Computed values

HSE06 hybrid DFT run on 3C-carborundum (F-43m, #216), Mg_{C}, charge +4, Mg relaxed off the site, like an interstitial beside a vacancy (remark: from a small supercell, whose images affect the defect strongly) finished: d(Mg–C) for the 3 closest C neighboring Mg or its starting site = 2.13 angstrom, Mg–C bond-stretching force constant k (3 closest C among the neighbours of Mg and of its original site) = 5.2 eV/Å², d(Mg–Si) for the 3 closest Si neighboring Mg or its starting site = 2.37 angstrom, Mg–Si bond-stretching force constant k (3 closest Si among the neighbours of Mg and of its original site) = 9.0 eV/Å², magnesium–silicon separation for the 4th closest Si in the combined coordination environment of Mg and its unrelaxed site = 3.25 angstrom, stretching constant k(Mg–Si) for the 4th nearest Si among atoms neighboring Mg or its starting site = 0.2 eV/Å²